According to PBEsol ΔSCF on r2SCAN+rVV10 geometries, a C atom (in C2H6N; bonded to 3 H and N; one of 2 alike) of reacted Ta(NMe2)5 (split into C8H24N4Ta (on Rh) and C2H6N (on Rh)) on uncovered (111) face of rhodium (1.01 nm⁻² coverage) (remark: its lab check passed, but had no case like this; other products may be lower) has a BE(C 1s) relative to the Fermi edge with single-line experimental calibration of 285.16 eV. According to harmonic transition-state theory on r2SCAN+rVV10//rev-vdW-DF2, CF2CO(ads) → CF2(ads) + CO(ads) on Ir(211) (remark: the same calculation in rev-vdW-DF2 missed its lab check on barriers) has a log10 of the forward rate constant in s⁻¹ at 200 °C of 11.3, a log10 of the forward rate constant in s⁻¹ at 300 °C of 11.9, a log10 of the forward rate constant in s⁻¹ at 400 °C of 12.4, a lg(k_rev/s⁻¹) at 300 °C, site-normalised, unit coverages of -5.0 and a log10 of the reaction probability per gas-surface collision at 300 °C of 0.0. At the r2SCAN level, F incorporated on the O sublattice (F_O) in cubic yttria (net charge +1 e) shows a QTAIM charge of a single Y atom 2.3 Å away from the defect centre of 2.20 e, a mean Bader charge per atom for 2 Y atoms lying 2.4 Å from the defect center of 2.21 e, a QTAIM charge of a single Y atom 2.5 Å away from the defect centre of 2.20 e, a mean Bader charge per atom for 4 O atoms lying 2.9 Å from the defect center of -1.47 e, a QTAIM charge of a single O atom 3.0 Å away from the defect centre of -1.47 e and a QTAIM charge of a single O atom 3.4 Å away from the defect centre of -1.47 e. At the DD-r2SCAN level, Sn on Ge's site next to interstitial H in diamond-cubic Ge (Fd-3m) (net spin 0 μB at charge +1 and 1 μB at charge 0, in a metastable form at charge +1) (remark: one charge is never the lowest (negative U); the pair isn't bound at some charges; one charge would lose its carrier to a band; the carrier changes its orbital on the way; from an extrapolated curve; such barriers missed their lab check, and real ones can be far lower) shows a classical e⁻ capture barrier (CCD curve crossing, q_initial = +1) of 1.99 eV. According to r2SCAN, the N–Sb complex (N_i–Sb_Si) in diamond cubic silicon (charge 0, Cs symmetry, local vibrational mode: the highest of 3) has a harmonic frequency of 1005 cm^-1, a harmonic frequency calculated in the 64-atom host supercell with one k-point of 1014 cm^-1 and a harmonic wavenumber after ¹⁴N → ¹⁵N isotopic substitution at the defect N atom of 978 cm^-1. According to ωB97M-V//r2SCAN+rVV10, the reaction Ga(CH3)3(g) + H* → Ga(CH3)2* + CH4(g) (exchange with a surface group; the molecule's C atom bonds to the surface group's H atom, and the rest of the molecule stays on the surface) at a surface N atom on AlN(000-1) surface with hydrogen adatoms (θ(H) = 3/4, in-plane cell area 1.00 nm²) (remark: not checked against measurements) has a ΔE_ads before reaction (negative if bound) of -1.77 eV, a net reaction energy including product desorption, from separated reactants to separated products of -1.03 eV and a reaction energy excluding product desorption (separated reactants to adsorbed products) of -0.95 eV. At the PBEsol level, La4C2Br5 (No. 71) (relaxed using the r2SCAN functional, a the shortest axis and c the longest) (remark: without dispersion, so weakly bound layers or chains may lie too far apart) shows a specific Sharvin conductance, (111) plane of 0.169 ×10¹⁵ S/m². At the transition-state theory on r2SCAN+rVV10 level, the reaction PhPO3H2 → C6H6O3P* + H* (by C-H scission; PhPO3H2 = phenylphosphonic acid) on clean (0001) facet of Ru (at a gas pressure of 10 Pa, in a 1.01 nm² simulation cell) (remark: this method missed its lab check on sticking probabilities; with estimated vibrations) shows a log10(ν / s⁻¹) of the reaction out of the adsorbed state at 250 °C of 12.6 and a lg(k/s⁻¹) for the reaction starting from the adsorbed state, 250 °C of 6.1.